monoclinic C₈H₂₀Cl₃NPd (space group C2/m, #12) / r2SCAN+rVV10 / electrons per atom (filled shells, C 2p) 3.1 / band centre from the valence band top (filled shells, C 2p) -4.83 eV / electrons per atom (filled shells, Cl 3p) 5.5 / band centre from the valence band top (filled shells, Cl 3p) -2.23 eV
monoclinic Nb₉O₂₁(AsO₄) (space group C2, #5) / r2SCAN / electrons per atom (filled shells, Nb 4d) 2.5 / band centre from the valence band top (filled shells, Nb 4d) -3.64 eV / electrons per atom (filled shells, As 4s) 0.5 / band centre from the valence band top (filled shells, As 4s) -8.59 eV / electrons per atom (filled shells, As 4p) 1.1 / band centre from the valence band top (filled shells, As 4p) -4.93 eV
cubic Ca₁₂Cu₆In (space group Im3̄, #204) / r2SCAN / electrons per atom (filled shells, Cu 3d) 9.9 / band centre from the Fermi level (filled shells, Cu 3d) -3.03 eV / electrons per atom (filled shells, In 5s) 1.7 / band centre from the Fermi level (filled shells, In 5s) -4.97 eV / electrons per atom (filled shells, In 5p) 3.8 / band centre from the Fermi level (filled shells, In 5p) -1.01 eV
monoclinic Ba₃PdAu (space group C2/m, #12) / r2SCAN / electrons per atom (filled shells, Ba 5p) 6.0 / band centre from the Fermi level (filled shells, Ba 5p) -14.34 eV / electrons per atom (filled shells, Pd 4d) 9.7 / band centre from the Fermi level (filled shells, Pd 4d) -2.67 eV / electrons per atom (filled shells, Au 5d) 9.8 / band centre from the Fermi level (filled shells, Au 5d) -4.64 eV
Bi3Te (space group Pmmn) / r2SCAN+rVV10 / electrons per atom (filled shells, Te 5p) 4.2 / band centre from the Fermi level (filled shells, Te 5p) -3.30 eV
monoclinic AgMnPtO₆ (space group C2/c, #15) / r2SCAN / electrons per atom (filled shells, O 2p) 4.8 / band centre from the Fermi level (filled shells, O 2p) -3.57 eV
YAu4Zn6 (space group P-6m2) / r2SCAN / electrons per atom (filled shells, Y 4d) 2.3 / band centre from the Fermi level (filled shells, Y 4d) -2.42 eV / electrons per atom (filled shells, Au 5d) 9.7 / band centre from the Fermi level (filled shells, Au 5d) -5.18 eV / electrons per atom (filled shells, Zn 3d) 10 / band centre from the Fermi level (filled shells, Zn 3d) -7.60 eV
orthorhombic K₂EuF₆ (space group Immm, #71) / r2SCAN / electrons per atom (filled shells, F 2p) 5.6 / band centre from the valence band top (filled shells, F 2p) -1.33 eV